First-principles data

At the LAK on r2SCAN geometries level, an O atom (of a hydroxyl; neighbours Ga at 1.91 Å (which has 5 O), In at 2.31 Å (3 O); H at 0.967 Å; 0.97 Å from the defect) at interstitial H (charge -1; as a hydroxyl; nearest metals Ga at 2.4 Å, In at 2.6 Å, Ga at 2.7 Å, Ga at 2.9 Å and Zn at 3.1 Å) in amorphous phase of InGaZnO₄ (3 K/ps quench) (remark: such values missed their lab check; a learned potential made the glass; metals trap two of the electrons, and in HSE06 such forms are almost never as stable as charge +1; the sign means little, as η is near 1) shows a quadrupole coupling C_Q of ¹⁷O of -7.42 MHz and a field-gradient asymmetry η of 0.87.